Computed values

* (311) L12 TiPt₃ surface, thickness t = 3.5 Å: PET-MAD-S 1.6 (machine-learned potential) specific surface energy 2.27 J m⁻²
* MgTl2Cl4 (C2/m), (100) surface, 11.6 Å film: vdW-DF-C09 (remark: doubtful: it includes the strain energy of another functional's geometry) specific surface energy 0.26 J m⁻²
* L10 NiFe (P4/mmm), (110) surface, 3.5 Å film: DFT (PBEsol) specific surface energy 2.70 J m⁻²
* (100) tetragonal HfGeTe surface (P4/nmm), thickness t = 9.6 Å: HSE06 hybrid DFT (remark: doubtful: it includes the strain energy of another functional's geometry) specific surface energy 1.27 J m⁻²
* (100) tetragonal LaRh₂P₂ surface (P4/nmm), thickness t = 6.2 Å: DFT (PBEsol) specific surface energy 1.38 J m⁻²
* VF3 (Pnma), (001) surface, 7.8 Å film: DFT (PBEsol) specific surface energy 0.74 J m⁻²
* (001) orthorhombic BaCuGa₂ surface (Cmcm), thickness t = 3.5 Å: MACE-MPA-0 (machine-learned potential) specific surface energy 0.76 J m⁻²
* (10-10) hexagonal PdZn₅ surface (P-62m), thickness t = 8.2 Å: PET-OMAD-S (machine-learned potential) specific surface energy 1.18 J m⁻²
* (110) cubic NbCoNiAl surface (F-43m), thickness t = 8.3 Å: r2SCAN meta-GGA specific surface energy 2.20 J m⁻²
* (11-20) rhombohedral SrCaNF surface (R3m), thickness t = 7.2 Å: DFT (PBEsol) specific surface energy 1.01 J m⁻²
* (100) monoclinic Al₆AsSb₅ surface (C2), thickness t = 19.3 Å: PBEsol+D3 (remark: doubtful: it includes the strain energy of another functional's geometry) specific surface energy 0.75 J m⁻²
* (110) orthorhombic Sc₂ZnN surface (Cmcm), thickness t = 9.3 Å: MACE-MPA-0 (machine-learned potential) specific surface energy 1.62 J m⁻²